Within DFT-r2SCAN, a Co18Ge17B(010) slab (Cm) (slab: large) is found to have an adsorption energy of Cl by r2SCAN of -1.57 eV, an adsorption energy of OH by r2SCAN of -1.73 eV and an adsorption energy of Cl less that of OH by r2SCAN of 0.16 eV.
a Ti2MoAl(001) slab (Pmma) (slab: large) was studied in DFT-r2SCAN, where its adsorption energy of Cl by r2SCAN equals -2.18 eV, its adsorption energy of OH by r2SCAN equals -1.88 eV and its adsorption energy of Cl less that of OH by r2SCAN equals -0.29 eV.
Within DFT-r2SCAN, a C15 CuBe2(111) slab (slab: large) is found to have an adsorption energy of Cl by r2SCAN of -1.80 eV, an adsorption energy of OH by r2SCAN of -2.21 eV and an adsorption energy of Cl less that of OH by r2SCAN of 0.40 eV.
Within DFT-r2SCAN, a TiBeC(10-14) slab (P6_3/mmc) (slab: large) is found to have an adsorption energy of Cl by r2SCAN of -2.85 eV, an adsorption energy of OH by r2SCAN of -2.83 eV and an adsorption energy of Cl less that of OH by r2SCAN of -0.02 eV.
a TiBeSi(10-14) slab (P6_3/mmc) (slab: large) was studied in DFT-r2SCAN, where its adsorption energy of Cl by r2SCAN equals -2.49 eV, its adsorption energy of OH by r2SCAN equals -2.35 eV and its adsorption energy of Cl less that of OH by r2SCAN equals -0.14 eV.
Within DFT-r2SCAN, the (110) surface of Ti2BeAl (P4/mmm) (slab: large) is found to have an adsorption energy of Cl by r2SCAN of -2.49 eV.
Within DFT-r2SCAN, a CoTeSe(100) slab (P2_13) (slab: large) is found to have an adsorption energy of Cl by r2SCAN of -0.50 eV, an adsorption energy of OH by r2SCAN of 0.42 eV and an adsorption energy of Cl less that of OH by r2SCAN of -0.92 eV.
Within DFT-r2SCAN, a HfTi2(10-11) slab (P6/mmm) (slab: large) is found to have an adsorption energy of Cl by r2SCAN of -3.05 eV, an adsorption energy of OH by r2SCAN of -2.79 eV and an adsorption energy of Cl less that of OH by r2SCAN of -0.26 eV.
a CuAl(110) slab (Pm-3m) (slab: large) was studied in DFT-r2SCAN, where its adsorption energy of Cl by r2SCAN equals -1.04 eV.
Within DFT-r2SCAN, Hf3Ti (P6_3/mmc) (slab: large) is found to have an adsorption energy of Cl by r2SCAN of -2.98 eV, an adsorption energy of OH by r2SCAN of -2.85 eV and an adsorption energy of Cl less that of OH by r2SCAN of -0.13 eV.
Within DFT-r2SCAN, a Mg5Rh4Hg2(001) slab (I4/mmm) is found to have an adsorption energy of Cl by r2SCAN of -0.49 eV.
Within DFT-r2SCAN, a Mg2Ti3Ga2C2(0001) slab (P-3m1) (slab: large) is found to have an adsorption energy of Cl by r2SCAN of -1.91 eV, an adsorption energy of OH by r2SCAN of -1.85 eV and an adsorption energy of Cl less that of OH by r2SCAN of -0.05 eV.